Computed values

DFT (r2SCAN) gives Na6ZnS4 [P63mc] (remark: signs depend on the cell's orientation) a frequency-doubling coefficient d33 of 5.05 pm/V and a frequency-doubling coefficient d31 of -1.10 pm/V.
DFT (r2SCAN) gives Sn2(PO4)Cl [Ama2] (remark: signs depend on the cell's orientation) a frequency-doubling coefficient d33 of -1.46 pm/V, a frequency-doubling coefficient d31 of -1.04 pm/V and a frequency-doubling coefficient d32 of -0.52 pm/V.
DFT (r2SCAN) predicts that SrV2F12 [P-4m2] (remark: signs depend on the cell's orientation) has a frequency-doubling coefficient d31 of -0.42 pm/V.
DFT (r2SCAN) gives Dy3GaO6 [Cmc21] (remark: signs depend on the cell's orientation) a frequency-doubling coefficient d33 of -1.77 pm/V, a frequency-doubling coefficient d31 of 1.07 pm/V and a frequency-doubling coefficient d32 of 0.82 pm/V.
DFT (r2SCAN) predicts that Cu3NbTe3Se [R3m] (remark: signs depend on the cell's orientation) has a frequency-doubling coefficient d22 of 37.0 pm/V, a frequency-doubling coefficient d33 of -18.3 pm/V and a frequency-doubling coefficient d31 of 9.87 pm/V.
DFT (r2SCAN) predicts that Ca(OH)Cl [P63mc] (remark: signs depend on the cell's orientation) has a frequency-doubling coefficient d33 of 1.11 pm/V and a frequency-doubling coefficient d31 of 0.11 pm/V.
DFT (r2SCAN) gives Zn2GeSe4 [I-4] (remark: signs depend on the cell's orientation) a frequency-doubling coefficient d14 of 51.3 pm/V and a frequency-doubling coefficient d31 of -9.20 pm/V.
DFT (r2SCAN) predicts that Ga4As3P [P-43m] (remark: signs depend on the cell's orientation) has a frequency-doubling coefficient d14 of -83.5 pm/V.
DFT (r2SCAN) predicts that In2SeS [P3m1] (remark: signs depend on the cell's orientation) has a frequency-doubling coefficient d33 of 99.2 pm/V, a frequency-doubling coefficient d22 of -30.4 pm/V and a frequency-doubling coefficient d31 of -18.9 pm/V.
DFT (r2SCAN) predicts that Ba2YScO5 [Cmc21] (remark: signs depend on the cell's orientation) has a frequency-doubling coefficient d31 of -2.85 pm/V, a frequency-doubling coefficient d33 of 1.18 pm/V and a frequency-doubling coefficient d32 of -0.58 pm/V.
DFT (r2SCAN) gives Mg2InPN4 [Pmn21] (remark: signs depend on the cell's orientation) a frequency-doubling coefficient d31 of 3.30 pm/V, a frequency-doubling coefficient d33 of -2.83 pm/V and a frequency-doubling coefficient d32 of 0.75 pm/V.
DFT (r2SCAN) predicts that high-temperature BaSiO3 (remark: signs depend on the cell's orientation) has a frequency-doubling coefficient d14 of 0.21 pm/V.
DFT (r2SCAN) gives K2GeF6 [P63mc] (remark: signs depend on the cell's orientation) a frequency-doubling coefficient d31 of 0.07 pm/V and a frequency-doubling coefficient d33 of 0.02 pm/V.
DFT (r2SCAN) gives Ba7Cl2F12 [P-6] (remark: signs depend on the cell's orientation) a frequency-doubling coefficient d11 of 0.14 pm/V and a frequency-doubling coefficient d22 of 0.08 pm/V.
DFT (r2SCAN) predicts that BaTaNbS6 [P3] (remark: signs depend on the cell's orientation) has a frequency-doubling coefficient d11 of -32.4 pm/V, a frequency-doubling coefficient d33 of -17.0 pm/V, a frequency-doubling coefficient d31 of -16.7 pm/V and a frequency-doubling coefficient d22 of -10.4 pm/V.
DFT (r2SCAN) gives CaC2O2N2 [R3c] (remark: signs depend on the cell's orientation) a frequency-doubling coefficient d22 of -3.49 pm/V, a frequency-doubling coefficient d31 of 0.26 pm/V and a frequency-doubling coefficient d33 of 0.23 pm/V.
DFT (r2SCAN) predicts that Ba4HfTi3O12 [I4mm] (remark: signs depend on the cell's orientation) has a frequency-doubling coefficient d33 of 5.41 pm/V and a frequency-doubling coefficient d31 of 5.35 pm/V.
DFT (r2SCAN) predicts that InAl2F9 [P321] (remark: signs depend on the cell's orientation) has a frequency-doubling coefficient d11 of 0.21 pm/V.
DFT (r2SCAN) gives CsXeF7 [P213] (remark: signs depend on the cell's orientation) a frequency-doubling coefficient d14 of 0.30 pm/V.
DFT (r2SCAN) gives Y2AgAuO4 [P-6m2] (remark: signs depend on the cell's orientation) a frequency-doubling coefficient d22 of 0.55 pm/V.
DFT (r2SCAN) predicts that ZnTiSb2O6 [P1] (remark: signs depend on the cell's orientation) has a frequency-doubling coefficient d11 of -9.10 pm/V, a frequency-doubling coefficient d32 of -7.32 pm/V, a frequency-doubling coefficient d31 of -4.36 pm/V, a frequency-doubling coefficient d22 of 3.46 pm/V, a frequency-doubling coefficient d16 of 2.18 pm/V and a frequency-doubling coefficient d33 of 1.86 pm/V.
DFT (r2SCAN) gives sulvanite-type Cu3TaSe4 [P-43m] (remark: signs depend on the cell's orientation) a frequency-doubling coefficient d14 of -8.69 pm/V.
DFT (r2SCAN) predicts that NbOBr3 [P-421m] (remark: signs depend on the cell's orientation) has a frequency-doubling coefficient d14 of 0.20 pm/V.
DFT (r2SCAN) predicts that Sc4Ti3O12 [P1] (remark: signs depend on the cell's orientation) has a frequency-doubling coefficient d22 of 0.16 pm/V, a frequency-doubling coefficient d23 of -0.13 pm/V, a frequency-doubling coefficient d32 of -0.09 pm/V and a frequency-doubling coefficient d14 of -0.03 pm/V.